DFT results

Within LDA on r2SCAN+rVV10 geometries, a shorted capacitor of polar (Pca21) HfO2 (111) between Ru(0001) electrodes (6 cation planes thick, hcp Ru strained to fit the film, abrupt single-domain model, polarization counted from cubic fluorite, with 1/2 H added for each outermost cation at its top interface, polarized away from the top interface) (remark: not checked against measurements) is found to have a shift of the top interface's electron barrier from the stoichiometric interface's of 0.10 eV.

a Pca2_1 Hf0.5Zr0.5O2(111) ferroelectric capacitor with Rh(111) electrodes under short-circuit boundary conditions (6 cation planes thick, ordered alloy, fcc Rh strained to fit the film, abrupt single-domain model, polarization counted from cubic fluorite, with 1 O removed for each outermost cation at its top interface, polarized toward the top interface) was studied in TASK on r2SCAN+rVV10 geometries (remark: not checked against measurements), where its shift of the top interface's electron barrier from the stoichiometric interface's equals -0.96 eV.

wurtzite AlN(0001) sandwiched between short-circuited Ru(0001) electrodes (8 cation planes thick, hcp Ru strained to fit the film, abrupt single-domain model, with 1/3 N added for each outermost cation at its top interface, polarized toward the top interface) was studied in LDA on r2SCAN+rVV10 geometries (remark: not checked against measurements; sensitive to the k-mesh in the reference capacitor), where its shift of the top interface's electron barrier from the stoichiometric interface's equals -0.19 eV.

Within RPBE on r2SCAN+rVV10 geometries, a shorted capacitor of polar (Pca21) Hf0.5Zr0.5O2 (001) between RuAl(110) electrodes (8 cation planes thick, ordered alloy, CsCl-type RuAl strained to fit the film, abrupt single-domain model, polarization counted from cubic fluorite, with 1/2 O removed and 1/2 F added for each outermost cation at its top interface, polarized away from the top interface) (remark: not checked against measurements) is found to have a shift of the top interface's electron barrier from the stoichiometric interface's of -0.10 eV.

ferroelectric orthorhombic (Pca2_1) Hf0.5Zr0.5O2(001) sandwiched between short-circuited Si-terminated CoSi2(001) electrodes (8 cation planes thick, ordered alloy, fluorite-type CoSi2 strained to fit the film, abrupt single-domain model, polarization counted from cubic fluorite, with 1/2 F added for each outermost cation at its top interface, polarized toward the top interface) was studied in PBEsol on r2SCAN+rVV10 geometries (remark: not checked against measurements; the electrode is strained by up to 5.1%), where its shift of the top interface's electron barrier from the stoichiometric interface's equals 0.00 eV.

a shorted capacitor of polar (Pca21) Hf0.5Zr0.5O2 (001) between Ti-ended TiN(111) electrodes (8 cation planes thick, ordered alloy, rock-salt TiN strained to fit the film, single domain, polarization counted from cubic fluorite, with Si in place of all the outermost cations at its top interface, polarized toward the top interface) was studied in RPBE on r2SCAN+rVV10 geometries (remark: not checked against measurements; an interface reacted; the reference film became distorted at an interface), where its shift of the top interface's electron barrier from the stoichiometric interface's equals 0.03 eV.

Within PBEsol on r2SCAN+rVV10 geometries, the short-circuited TiN(111)/Pca2_1-ZrO2(001)/TiN(111) heterostructure with each electrode terminated by its Ti plane (8 cation planes thick, rock-salt TiN strained to fit the film, abrupt single-domain model, polarization counted from cubic fluorite, with 1/2 N added for each outermost cation at its top interface, polarized toward the top interface) (remark: not checked against measurements; a band edge is near the Fermi level in r2SCAN+rVV10, so carriers may spill into the film in the reference capacitor; electrons in the film probably pin an interface's barrier in the reference capacitor) is found to have a shift of the top interface's electron barrier from the stoichiometric interface's of 0.16 eV.

the short-circuited RuO2(100)/Pca2_1-Hf0.5Zr0.5O2(001)/RuO2(100) heterostructure with each electrode terminated by its O plane (8 cation planes thick, ordered alloy, rutile RuO2 strained to fit the film, abrupt single-domain model, polarization counted from cubic fluorite, with 1/2 O added and 1/2 H added for each outermost cation at its top interface, polarized away from the top interface) was studied in PBEsol on r2SCAN+rVV10 geometries (remark: not checked against measurements; sensitive to spin; the film became distorted at an interface; sensitive to spin in the reference capacitor; the reference film became distorted at an interface), where its shift of the top interface's electron barrier from the stoichiometric interface's equals 0.11 eV.